Calculated properties

At the r2SCAN level, LaTaO4 in I41/a shows an effective hole mass parallel to the ab plane of 2.7 m0 and an effective hole mass along the crystallographic c axis of 7.4 m0.
At the r²SCAN+rVV10 level, KBiPo₂ in R3̄m, no. 166 shows an effective hole mass parallel to the ab plane of 0.90 m0 and an effective hole mass along the crystallographic c axis of 8.8 m0.
According to r²SCAN+U+rVV10, thallium strontium iron bromide (TlSrFe₂Br₈) in P1, no. 1 has a hole effective mass at 5° from [11̄0] of 5.7 m0 and a hole effective mass at 7° from [110] of 20 m0.
According to r²SCAN+rVV10, C11H16Cl3N3OV in P21 has a hole eff. mass (b direction) of 12 m0 and an effective hole mass along the crystallographic c axis of 40 m0.
At the r²SCAN+rVV10 level, Na2MnGe2Se6 in I4/mcm shows an effective hole mass parallel to the ab plane of 1.3 m0 and an effective hole mass along the crystallographic c axis of 7.8 m0.
According to r2SCAN, strontium copper scandium sulfide (SrCuScS₃) in P2₁/m, no. 11 has a hole eff. mass (b direction) of 0.47 m0, a hole effective mass at 9° from [101] of 4.5 m0 and a hole effective mass at 5° from [101̄] of 30 m0.
At the r²SCAN+rVV10 level, Bi3SeBr7 in P3m1 shows an effective hole mass parallel to the ab plane of 2.7 m0 and an effective hole mass along the crystallographic c axis of 8.1 m0.
At the r²SCAN+rVV10 level, zirconium tin chloride (ZrSnCl₆) in R3̄, no. 148 shows an effective hole mass parallel to the ab plane of 2.1 m0 and an effective hole mass along the crystallographic c axis of 2.5 m0.
According to r²SCAN+rVV10, Rb₃InOS₂ in C2/m, no. 12 has a hole effective mass at 6° from [101] of 2.4 m0, a hole eff. mass (b direction) of 13 m0 and a hole effective mass at 18° from [101̄] of 14 m0.
At the r2SCAN level, yttrium scandium sulfide (Y₃ScS₆) in P2₁/m, no. 11 shows a hole effective mass at 5° from [101̄] of 0.35 m0, a hole eff. mass (b direction) of 1.6 m0 and a hole effective mass at 7° from [101] of 2.4 m0.
According to r²SCAN+U, nickel gold fluoride (NiAuF₅) in C2/c, no. 15 has an effective hole mass along the crystallographic c axis of 1.9 m0, a hole eff. mass (b direction) of 31 m0 and a mh* normal to the bc plane of 45 m0.
At the r²SCAN+rVV10 level, Li₂(OH)Cl in P4mm, no. 99 shows an effective hole mass parallel to the ab plane of 2.1 m0 and an effective hole mass along the crystallographic c axis of 1.9 m0.